Simulation summary

When AgCrS2 [R3m] (spins alternating (10-10) planes) is calculated with GGA-PBE (remark: doubtful: it includes the strain energy of another functional's geometry), the energy relative to the FM-initialized state is 25.39 meV per Cr atom.

When cubic spinel cadmium dichromium tetraoxide (spin polarisation off) is calculated with HSE06 hybrid DFT (remark: doubtful: it includes the strain energy of another functional's geometry), the energy relative to the FM-initialized state is 3284 meV per Cr atom.

We ran GGA-PBEsol on ZnCr2O2Se2 [Cm] (no spin) and found that its energy relative to the FM-initialized state is 139.0 meV per Cr atom.

We ran PBEsol+U on MgCdCr4Se8 [F-43m] (no spin) (remark: doubtful: it includes the strain energy of another functional's geometry) and found that its energy relative to the FM-initialized state is 2525 meV per Cr atom.

We ran LDA+U on spinel cadmium thiochromite (spin polarisation off) (remark: doubtful: it includes the strain energy of another functional's geometry) and found that its energy relative to the FM-initialized state is 2298 meV per Cr atom.

We ran PW91 on NiAs-type chromium monoantimonide [P63/mmc] (spin polarisation off) (remark: doubtful: it includes the strain energy of another functional's geometry) and found that its energy relative to the FM-initialized state is 602.6 meV per Cr atom.

When spinel calcium chromite (ferromagnetic (001) planes stacked antiferromagnetically) is calculated with LDA+U (remark: doubtful: it includes the strain energy of another functional's geometry), the energy relative to the FM-initialized state is 38.75 meV per Cr atom.

When chromium thiobromide [Pmmn] (ferromagnetic (110) planes stacked antiferromagnetically) is calculated with r2SCAN meta-GGA (remark: doubtful: it includes the strain energy of another functional's geometry), the energy relative to the FM-initialized state is 76.03 meV per Cr atom.